Computed values

Calculations on In2AlSb3 (Cm) with GGA-PBEsol yield a K0 of 58 GPa.
With MACE-MPA-0 (machine-learned potential), we obtain for ordered LiGaS0.5Te1.5 (C2) a K0 of 28 GPa.
With PET-OMAD-S (machine-learned potential), we obtain for Mg3Zn4S5Se2 (R3m) a K0 of 62 GPa.
Calculations on Ga2AlAs3 (P-3m1) with GGA-PBEsol yield a K0 of 84 GPa.